Simulation summary

| compound | case | method | remark | s contribution to the local spin moment in the PAW sphere [electrons] | p contribution to the atom's net spin in its projector augmented-wave (PAW) sphere [electrons] | d-projected spin population within the atomic PAW sphere [electrons] |
|---|---|---|---|---|---|---|
| InGaZnO<sub>4</sub> (amorphous, quench rate = 3 K/ps) | Ga atom (neighbours O at 1.82, 1.82 and 1.85 Å; nearest metal Ga at 2.90 Å; 2.4 Å from the defect) at an O vacancy holding one H (charge 0; as H on metal; the missing O was bonded to 1 In, 1 Ga and 1 Zn; nearest metals Zn at 1.7 Å, In at 2.0 Å, Ga at 2.4 Å, Ga at 3.4 Å and Ga at 3.6 Å) | r²SCAN | a learned potential made the glass; this form is never the stable one in HSE06 | 0.039 | 0.062 | 0.018 |